wurtzite GaN (space group P63mc), Sn on Ga's site, in its lowest form at each charge | HSE (remark: not checked against measurements) | lowest of the three principal elastic dipole components, charge +1, Fermi level pinned to the VBM (positive = lattice dilation) 6.3 eV | intermediate principal double-force moment of the defect (elastic dipole, positive = expansive), charge +1, Fermi level at the top of the valence band 9.3 eV | P_1 in the +1 charge state for E_F = E_v (elastic dipole principal values ordered P_1 ≥ P_2 ≥ P_3, positive for dilatation of the crystal) 9.3 eV
NiSi (nickel monosilicide) (space group No. 62), Y on the Ni site (Y_Ni) | PBEsol on r2SCAN geometries (remark: not checked against measurements) | heat of solution of yttrium (references: bulk Y and bulk Ni) 3.57 eV
decomposition of NH3* into NH2* and H* over the Mo/Si-terminated (110) facet of MoSi2 in its tetragonal phase | r2SCAN+rVV10//rev-vdW-DF2 (remark: not checked against measurements) | ΔE_rxn (species adsorbed separately) 0.11 eV
hydroxylated wurtzite ZnO(0001), with 5.6 bridging OH per nm², reaction O-H* + Ga(NMe2)3 → O-Ga(NMe2)2* + HNMe2 (first ligand exchange), 1.08 nm² cell | RPBE//r2SCAN+rVV10 (remark: r2SCAN+rVV10 missed its lab check on barriers; a higher saddle may lie on the way; the polar slab has an unscreened field) | transition-state energy relative to the adsorbed state 0.44 eV | saddle-point energy relative to the separated reactants 0.03 eV | E_a,rev (from adsorbed products) 1.29 eV | energetic span of the reaction path, desorption included (largest rise from any state to a later one) 0.44 eV
Ag (fcc) Σ=3 symmetric tilt GB, GB plane (112), rotation axis [1-10] | GGA-PBEsol (remark: the same calculation in r2SCAN missed its lab check; a lower structure may exist; may depend on the cell's size) | GB energy 0.437 J m-2
next CO adsorbed on the (111) face of rhodium with an existing adlayer of 6.0 CO/nm², lateral cell area: 1.01 nm² | optB88-vdW//rev-vdW-DF2 (remark: the same calculation in rev-vdW-DF2 missed its lab check on clean surfaces) | surface binding energy of the adsorbate, E_b (negative if bound) -1.87 eV | change in adsorption energy relative to the clean surface (positive = weaker binding) 0.13 eV
C (carbon) (space group No. 227), under equibiaxial tensile strain in the (111) plane, relaxed along the normal | r²SCAN | strain energy at 24% biaxial strain 1423.8 meV atom⁻¹ | strain energy at 26% biaxial strain 1588.8 meV atom⁻¹
Ge–Ge scission by HF in aqueous media (germanium modeled as the GeH2F–GeH3 cluster), 3 additional explicit water molecules, 1 M etchant, associative mechanism | PBE0-D3(BJ)/SMD//B3LYP-D4 (remark: this method missed its lab check; in ωB97M-V/SMD it lies below a neighboring minimum, so is no barrier from that side) | Gibbs free energy of the first transition state (Ge-F bond formation and 2 H transfers) relative to the separated reactants at 25 °C 42.3 kJ/mol
tetragonal (P42/nmc) Hf0.5Zr0.5O2 with Y on 6.25% of the cation sites and F on 3.12% of the anion sites, stress-free, one quasi-random Hf15Zr15Y2O62F2 cell | DFT-LDA (remark: not checked against measurements) | shortest pseudocubic lattice parameter 5.037 Å | middle pseudocubic lattice parameter 5.047 Å | longest pseudocubic axis 5.118 Å
Mg + Re system (two neutral atoms in free space), lowest state found, E(AB) − E(A) − E(B) | scalar-relativistic PBE0 (remark: not checked against measurements; lacks spin-orbit coupling, which matters here) | interaction potential at an internuclear distance of 1.5 Å 14.76 eV | interaction potential at an internuclear distance of 1.6 Å 10.18 eV | interaction potential at an internuclear distance of 1.8 Å 4.937 eV | interaction potential at an internuclear distance of 2 Å 2.475 eV | interaction potential at an internuclear distance of 2.2 Å 0.952 eV | interaction potential at an internuclear distance of 2.4 Å 0.285 eV
COF2 + F channel of gas-phase CF3O dissociation, parent molecule: trifluoromethoxy radical | ωB97M-V//ωB97X-D3(BJ) (remark: not checked against measurements) | 0 K bond dissociation energy 1.08 eV
bare TiN(100), reaction [C6H6N]* + Zr(NMe2)4 → NMe2* + [C6H6N]Zr(NMe2)3* (Zr(NMe2)4 = tetrakis(dimethylamido)zirconium) at a full inhibitor layer of aniline (bound by aniline → C6H6N* + ½ H2; 4.5 per nm²), less one molecule per cell,, 1.78 nm² cell, gas at 10 Pa | transition-state theory on rev-vdW-DF2//r2SCAN+rVV10 (remark: not checked against measurements; an unconfirmed saddle; with estimated vibrations) | activation energy for reaction out of the adsorbed state from the Arrhenius equation at 250 °C 1.61 eV | log10 of the rate constant from the adsorbed state in s⁻¹ at 250 °C -8.1 | log10 of the forward rate per site in s⁻¹ at 250 °C, ignoring the reverse reaction -17.7